Calculated properties

- amorphous In42Zn33Sn25 oxide: r2SCAN+rVV10 (remark: a learned potential made the glass) harmonic heat capacity (500 K) 0.454 J/(g K), harmonic heat capacity (600 K) 0.467 J/(g K)
- a-SnO₂–Ga₂O₃–In₂O₃ (68.4 mol% SnO₂, 18.4 mol% Ga₂O₃, 13.2 mol% In₂O₃): r2SCAN+rVV10 (remark: a learned potential made the glass) harmonic heat capacity (100 K) 0.164 J/(g K), harmonic heat capacity (150 K) 0.246 J/(g K), harmonic heat capacity (200 K) 0.310 J/(g K), harmonic heat capacity (250 K) 0.358 J/(g K), harmonic heat capacity (300 K) 0.393 J/(g K), harmonic heat capacity (400 K) 0.439 J/(g K)
- a-Ge₂₂Si₂₀Sb₂₈Te₃₀ (at.%): r2SCAN+rVV10 (remark: a learned potential made the glass) harmonic heat capacity (100 K) 0.183 J/(g K), harmonic heat capacity (150 K) 0.215 J/(g K), harmonic heat capacity (200 K) 0.233 J/(g K), harmonic heat capacity (250 K) 0.243 J/(g K), harmonic heat capacity (300 K) 0.249 J/(g K), harmonic heat capacity (400 K) 0.256 J/(g K)
- amorphous Ta52Ba19Ti17Zr12 oxide: r2SCAN+rVV10 (remark: a learned potential made the glass) harmonic heat capacity (500 K) 0.394 J/(g K), harmonic heat capacity (600 K) 0.408 J/(g K)
- a-(Nb₂O₅)₀.₃₆₁(BaO)₀.₃₆₇(SiO₂)₀.₂₇₂: r2SCAN+rVV10 (remark: a learned potential made the glass) harmonic heat capacity (100 K) 0.205 J/(g K), harmonic heat capacity (150 K) 0.290 J/(g K), harmonic heat capacity (200 K) 0.354 J/(g K), harmonic heat capacity (250 K) 0.404 J/(g K), harmonic heat capacity (300 K) 0.442 J/(g K), harmonic heat capacity (400 K) 0.494 J/(g K)
- a-Hf₀.₅₉Al₀.₄₁O₀.₇₉N₀.₆₇: r2SCAN+rVV10 (remark: a learned potential made the glass) harmonic heat capacity (500 K) 0.385 J/(g K), harmonic heat capacity (600 K) 0.401 J/(g K)
- a-Nb₂O₅–SiO₂–TiO₂ (63.9 mol% Nb₂O₅, 24.6 mol% SiO₂, 11.5 mol% TiO₂): r2SCAN+rVV10 (remark: a learned potential made the glass; the cells have voids) harmonic heat capacity (100 K) 0.211 J/(g K), harmonic heat capacity (150 K) 0.318 J/(g K), harmonic heat capacity (200 K) 0.402 J/(g K), harmonic heat capacity (250 K) 0.465 J/(g K), harmonic heat capacity (300 K) 0.514 J/(g K), harmonic heat capacity (400 K) 0.580 J/(g K)
- amorphous W52Ni37Al11: DFT (r2SCAN) (remark: a learned potential made the glass; some cells are partly ordered) harmonic heat capacity (100 K) 0.127 J/(g K), harmonic heat capacity (150 K) 0.161 J/(g K), harmonic heat capacity (200 K) 0.178 J/(g K), harmonic heat capacity (250 K) 0.187 J/(g K), harmonic heat capacity (300 K) 0.193 J/(g K), harmonic heat capacity (400 K) 0.199 J/(g K)